With DFT-LDA, we obtain for the As_O defect in CsK4CuO2Se [P4/mmm, No. 123] (1 in 8) a net spin magnetization integrated over the cell of 1 Bohr magnetons and a largest atomic spin magnetic moment of 0.476 Bohr magnetons.
With GAM, we obtain for tetratantalum hafnium pentacarbide [I4/mmm, No. 139] (remark: doubtful: it includes the strain energy of another functional's geometry) a ΔEf of -0.11 eV per atom.
Calculations on the neutral V_In defect (site 4 of 4) in In4GaAl3N8 [Pm, No. 6] (32-atom cell) with TASK yield a net spin magnetization integrated over the cell of 3 Bohr magnetons and a largest atomic spin magnetic moment of 0.566 Bohr magnetons.
With r²SCAN+SOC, we obtain for the (111) face of Pd6Ag2B [Fm-3m, No. 225] (13.9 Å film) a work function of 4.84 eV.
Calculations on a neutral O vacancy (3-fold site) in PdAgO3 [Cmmm] (30-atom cell) with DFT (PBEsol) (remark: doubtful: the average over energy may be far from the value at the Fermi level itself, and can even change the other way) yield a DOS within ~0.4 eV of EF of 0.420 states/eV per atom.
With MACE-MPA-0+D3(BJ) (machine-learned potential), we obtain for the (10-10) face of strontium zinc oxide [P3121, No. 152] (6.5 Å film) a surface energy σ of 1.19 J/m2.
With PBEsol+D3, we obtain for the (001) face of lanthanum aluminate [C2/c, No. 15] (11.3 Å film) a theoretical bandgap energy of 3.58 eV. When bulk LaAlO3 (perovskite) is measured, the band gap is 5.6 eV (d-state bandgap).
Calculations on As substituting for Si (site 13 of 13) in Ge2Si13C [Cm] (1 in 39) with HSE06 hybrid DFT yield a theoretical maximum bandgap in the neighbourhood of the Fermi energy of 0.404 eV and a theoretical electronic gap between occupied and empty levels of 0.000 eV.
With SevenNet-l3i5 (machine-learned potential), we obtain for Ba2SrFe2PbO9 [P-3m1] a compression modulus of 117 GPa.
Calculations on the (100) face of YAuCuSi2 [I-4m2, No. 119] (8.1 Å film) with HSE06 hybrid DFT (remark: doubtful) yield a DOS within ~0.2 eV of EF of 0.309 states/eV per atom.
With SG4, we obtain for the (100) surface of YPd2Sn2 [P4/nmm] (6.6 Å film) a surface energy σ of 1.18 J/m2.
With r²SCAN+SOC, we obtain for the (010) face of Ta3Nb2VC6 [C2/m, No. 12] (9.3 Å film) a DOS within ~0.2 eV of EF of 0.377 states/eV per atom.
Calculations on Ta substituting for Y in YAlO3 [Pnma] (1 in 8) with optB88-vdW (remark: doubtful: it includes the strain energy of another functional's geometry) yield a substitution energy E_sub of 6.84 eV.
With DFT (PBEsol), we obtain for La3Al2I2 [P-1, No. 2] a lattice parameter a of 4.292 angstrom, a cell parameter along the b axis of 10.08 angstrom and a c lattice constant of 11.00 angstrom.
With HISS+SOC, we obtain for the (10-10) face of In2Ga4As3Sb3 [P31m, No. 157] (19.1 Å film) a theoretical bandgap energy of 0.98 eV.
With PET-MAD-S 1.6 (machine-learned potential), we obtain for Fr2PdH6 [Fm-3m, No. 225] a compression modulus of 9 GPa.
Calculations on a neutral Te vacancy (site 4 of 4) in Zr3SnTe8 [P63mc] (24-atom cell) with HSE06 hybrid DFT yield a DOS within ~0.4 eV of EF of 0.228 states/eV per atom.
With PBEsol+DMFT, we obtain for the (10-11) face of CoAs2O6 [P-31m, No. 162] (9.1 Å film) (remark: not the ground state) a largest screened d-shell local moment in the paramagnetic phase of 2.941 Bohr magnetons and a max. instantaneous d moment of 2.954 Bohr magnetons.
With PBE0, we obtain for Au substituting for Mg (site 2 of 2) in MgS [Pmmn] (1 in 24) a theoretical maximum bandgap in the neighbourhood of the Fermi energy of 2.436 eV, a theoretical electronic gap between occupied and empty levels of 1.982 eV, a net spin magnetization integrated over the cell of 1 Bohr magnetons and a largest atomic spin magnetic moment of 0.303 Bohr magnetons.
Calculations on a (100) surface slab of SrScHfPt2 (about 9 Å thick, with Ir for the outermost Pt) with r2SCAN meta-GGA yield a work function of 3.26 eV.
Calculations on TlTaF6 [R-3m, No. 166] with DFT (PBEsol) yield a reciprocal of the direction-averaged inverse hole effective mass of 1.359 mₑ, a Hill-averaged shear modulus GH of 6.74 GPa, a VRH-averaged elastic modulus E of 17.97 GPa, an elastic stiffness constant C11 of 33.72 GPa and an elastic stiffness constant C12 of 17.61 GPa.
Calculations on the neutral B_Fe defect in FeAl2B2 [P4/mbm, No. 127] (40-atom cell) with DFT (PBEsol) (remark: doubtful) yield a net spin magnetization integrated over the cell of 1.824 Bohr magnetons.
Calculations on SmCoSb2 [P4/nmm] with PBEsol+DMFT yield a largest screened d-shell local moment in the paramagnetic phase of 0.555 Bohr magnetons, a max. instantaneous d moment of 1.456 Bohr magnetons and a mass enhancement m*/m of 1.968.
Calculations on the (10-10) face of NiIn6Bi2 [P-62m, No. 189] (20.6 Å film) with r2SCAN meta-GGA (remark: doubtful) yield a DOS within ~0.2 eV of EF of 0.417 states/eV per atom.
Calculations on an isolated sheet of NbSn2S4Se2 [C2/m, No. 12] (3 layers) with HSE06+D3(BJ) (remark: doubtful) yield a work function of 5.65 eV.
Calculations on a neutral Sr vacancy in SrCeN2 [R-3m] (28-atom cell) with r2SCAN meta-GGA yield a net spin magnetization integrated over the cell of 2 Bohr magnetons and a largest atomic spin magnetic moment of 0.224 Bohr magnetons.
Calculations on CZTS [I-42m, No. 121] with GW (G0W0 from r²SCAN) yield a theoretical maximum bandgap in the neighbourhood of the Fermi energy of 0.438 eV and a theoretical electronic gap between occupied and empty levels of 0.438 eV.
With PET-OMat-S+D3(BJ) (machine-learned potential), we obtain for the S_Cl defect in a sheet of lithium hafnium chloride (1 in 24) a substitution energy E_sub of 2.69 eV.
With DFT (PBEsol), we obtain for PdAg2F5 [C2/c] a minimum nearest-neighbour distance of 1.957 angstrom.
With r2SCAN meta-GGA, we obtain for the (10-10) face of La3Rh2CuIn3 [P-62m, No. 189] (19.5 Å film) a surface energy σ of 1.05 J/m2.
With GAM, we obtain for the (001) surface of WPt12 [Im-3] (7.4 Å film) (remark: doubtful: it includes the strain energy of another functional's geometry) a surface energy σ of 1.60 J/m2.
Calculations on Ni substituting for Pt in SrPt2Cd4 [P42/mnm] (1 in 8) with r2SCAN meta-GGA yield an average of the 6 shortest interatomic distances from the doping site of 2.673 angstrom and a relative change in volume per atom of -0.890 %.